First-principles data

HISS run on ZnCaSrN2 (#107) finished: computed electronic band gap = 2.27 eV
HSE06+D3(BJ) run on SnTiHf2S8 (#12) finished: computed electronic band gap = 1.24 eV
DFT-r2SCAN run on Zn4La (#63) finished: computed electronic band gap = 0.00 eV
DFT-r2SCAN run on WYN2 (#62), (001)-oriented surface, slab thickness = 15.6 Å finished: computed electronic band gap = 0.00 eV
DFT-r2SCAN run on Ag2S3 (Fdd2), (010) surface, 12.3 Å film finished: computed electronic band gap = 1.67 eV
r2SCAN0 run on Sn2SeSO10 (C2) finished: computed electronic band gap = 5.29 eV
HISS run on PdAgSn4 (P4/mmm), (101) surface, 3.8 Å film finished: computed electronic band gap = 0.00 eV
DFT-HSE06 run on Al5NiPdCa (#44), (010)-oriented surface, slab thickness = 10.9 Å finished: computed electronic band gap = 0.00 eV